When N at the symmetric Σ3 (111)[1$\bar{1}$0] tilt GB in body-centered cubic Mo (at interstitial sites, 2.91 atoms nm⁻² of solute) is calculated with r²SCAN, the shortest nitrogen-molybdenum distance is 2.10 angstrom, the Bader partial charge on the N solute is -1.50 e and the dilation normal to the GB plane relative to the clean GB is 0.11 angstrom.